Calculated properties

CoAl(11-20) surface [No. 156], slab thickness = 8.0 Å by DFT (r2SCAN) => surface energy 1.66 J/m²